First-principles data

Compound  Space group  System  Theory  BE relative to EF [eV]  Shift in binding energy [eV]  Core-level shift in the initial-state approximation [eV]  Screening contribution to the core-level shift [eV]
NbPt2  Immm  Pt 4f, reference: platinum, in space group 225  r2SCAN  71.79  0.72  0.20  0.52